DFT results

Task: estimate the ωB97X result for Al$_{2}$AuAgO$_{4}$ (space group P$\bar{6}$m2, No. 187) (+2% uniaxial strain parallel to [0001]).
Answer: calculated band gap 6.25 eV

Task: estimate the DFT (PBEsol) result for Rb3ClBr2 (space group P-3m1) (on the lattice of Cs3ClBr2).
Answer: calculated band gap 3.99 eV

Q: What does AM05 give for AuSr$_{2}$P (space group R$\bar{3}$m, No. 166)?
A: The calculated band gap is 0.41 eV.

Task: estimate the PBEsol+U result for BaLuB2O6 (space group R-3).
Answer: calculated band gap 0.00 eV

Task: estimate the DFT (PBEsol) result for ScGeIO$_{6}$ (space group P312, No. 149) (keeping the ScPbIO$_{6}$ lattice).
Answer: calculated band gap 1.65 eV

Q: What does hybrid DFT (HSE06) give for Ba2CuAuO4 (space group C2/m)?
A: The calculated band gap is 2.64 eV.

Task: estimate the hybrid DFT (HSE06) result for Hf2Al (space group P63/mmc) (on the lattice of Nb2Al).
Answer: calculated band gap 0.00 eV

Task: estimate the N12 result for Zn$_{4}$LaCa (space group F$\bar{4}$3m, No. 216).
Answer: calculated band gap 0.00 eV